First-principles data

With DFT-r2SCAN, we obtain for ordered Zr0.5Ti0.5N [P2/m] a volume of 10.8 Å³ per atom.

Calculations on AuVO2 [R-3m] with DFT-PBE yield a formation energy of -1.57 eV per atom.

Calculations on ZrNbCN [P4mm] with DFT-PBE yield a calculated band gap of 0.00 eV.

Calculations on CoPtNi2 [P2/m] with DFT-PBE yield a magnetic moment of 0.87 μB per atom.

With HSE06@PBE, we obtain for TaNbN2 [Imm2] (+1.5% biaxial strain in the (001) plane) a calculated smallest direct gap of 1.098 eV.

With DFT-PBE, we obtain for TaW4GeSi9 [I4mm] a density of states within about 0.4 eV of the Fermi level of 0.198 states/eV per atom.

Calculations on ordered CdSe0.75Te0.25 [P3m1] with B3PW91 yield a calculated smallest direct gap of 1.139 eV.

With LAK, we obtain for Mg3SeTe2 [Imm2] a volume of 31.7 Å³ per atom.